Calculated properties

According to HSE06 hybrid DFT, triclinic Cu2ZnSnTe3Se [P1] has a net moment of 0.00 μB per atom.

At the r2SCAN meta-GGA level, tetragonal SrTa2Ir2 [I4/mmm] shows a net moment of 0.00 μB per atom.

According to r2SCAN+rVV10, tetragonal ordered Cd0.5Zn0.5S [P-4m2] has a net moment of 0.00 μB per atom.

At the HSE06 hybrid DFT level, monoclinic Ca3V2O8 [C2/m] shows a net moment of 0.00 μB per atom.

According to r2SCAN meta-GGA, tetragonal Ag4SiO4 [P4_2/n] has a net moment of 0.00 μB per atom.

At the r2SCAN meta-GGA level, cubic YbIn3 [Pm-3m] shows a net moment of 0.00 μB per atom.

According to r2SCAN meta-GGA, Ag2GeS3 [Cc] has a net moment of 0.00 μB per atom.

According to HSE06 hybrid DFT, monoclinic ZnBe2Se3 [Cc] has a net moment of 0.00 μB per atom.

According to r2SCAN meta-GGA, Ba2ZnF6 [Cmce] has a net moment of 0.00 μB per atom.

At the r2SCAN+rVV10 level, rhombohedral Ti2AsTe2 [R-3m] shows a net moment of 0.00 μB per atom.

At the HSE06 hybrid DFT level, monoclinic HfO2 [P2_1/c] shows a net moment of 0.00 μB per atom.

According to r2SCAN meta-GGA, D1a WNi4 has a net moment of 0.00 μB per atom.

According to r2SCAN+U, triclinic MgCd2(PO4)2 [P-1] has a net moment of 0.00 μB per atom.

At the r2SCAN+U level, cubic K3MoF6 [Fm-3m] (remark: the magnetic order is undecided) shows a net moment of 0.30 μB per atom.

According to r2SCAN meta-GGA, MnTi2S6 [P-3m1] (remark: the magnetic order is undecided) has a net moment of 0.33 μB per atom.

At the r2SCAN meta-GGA level, orthorhombic HfNbSn [Cmce] shows a net moment of 0.00 μB per atom.

According to r2SCAN+U, O3-KCrO2 has a net moment of 0.00 μB per atom.

At the r2SCAN meta-GGA level, tetragonal Rb2AlF5 [P4/mmm] shows a net moment of 0.00 μB per atom.

According to r2SCAN+rVV10, orthorhombic CdBe2Se3 [Fdd2] has a net moment of 0.00 μB per atom.

At the HSE06 hybrid DFT level, monoclinic ordered In0.5GaAl0.5O3 [C2/c] shows a net moment of 0.00 μB per atom.

According to r2SCAN meta-GGA, Bi12GeO20 [I23] has a net moment of 0.00 μB per atom.

According to r2SCAN+rVV10, trigonal TeSe2 [P-3m1] has a net moment of 0.00 μB per atom.

According to r2SCAN+rVV10, rhombohedral PbNb2O6 [R3m] has a net moment of 0.00 μB per atom.

At the r2SCAN+rVV10 level, cubic ordered Mg0.75Cd0.25S [Pm-3m] shows a net moment of 0.00 μB per atom.

According to r2SCAN meta-GGA, rhombohedral BaCu2Ga [R-3m] has a net moment of 0.00 μB per atom.

At the r2SCAN meta-GGA level, rhombohedral Ce2FeRu3 [R-3m] shows a net moment of 0.00 μB per atom.

According to r2SCAN+rVV10, YHfRh [P4/nmm] has a net moment of 0.00 μB per atom.

According to r2SCAN meta-GGA, Hf3Ge2 [P4/mbm] has a net moment of 0.00 μB per atom.

At the vdW-DF-cx level, tetragonal CsMgP [P4/nmm] shows a net moment of 0.00 μB per atom.

According to r2SCAN+rVV10, hexagonal RbMo3S3 [P6_3/m] has a net moment of 0.00 μB per atom.

According to r2SCAN+rVV10, tetragonal La2BiTe [I4_1/amd] has a net moment of 0.00 μB per atom.

According to r2SCAN+rVV10, KCu4As2 [R-3m] has a net moment of 0.00 μB per atom.